First-principles data

A (10-10) slab of Ba2 S3 Y1 (P-3m1) (14.4 Å thick film) was studied in DFT (r2SCAN), where its work function equals 2.4 eV.
Within DFT (LDA), a (0001) slab of N2 Zr3 (R-3c) (10.4 Å thick film) (remark: doubtful: it includes the strain energy of another functional's geometry) is found to have a surface energy of 2.7 J/m².